an O vacancy with added F near the interface of amorphous Al2O3 on amorphous InGaZn4O7, 6.4 Å into the amorphous InGaZn4O7 from interface 1
functional: DFT-r2SCAN
remark: one site in one model; shallow levels aren't counted
stable charge across the gap of amorphous InGaZn4O7: 1 e

Si-on-Zn substitutional defect near the amorphous HfO2/amorphous InGaZn4O7 heterointerface, 2.3 Å into the amorphous InGaZn4O7 from interface 1
functional: DFT-HSE06
remark: one site in one model; shallow levels aren't counted
stable charge across the gap of amorphous InGaZn4O7: 2 e